Calculations on CaSr$_{3}$S$_{3}$O in P4/mmm with GGA-PBEsol (remark: doubtful: the cell and its end members may not have kept one structure) yield a mixing enthalpy with respect to Pm$\bar{3}$m Sr$_{3}$CaO$_{4}$ and Pm$\bar{3}$m Sr$_{3}$CaS$_{4}$ of 166.2 meV/atom.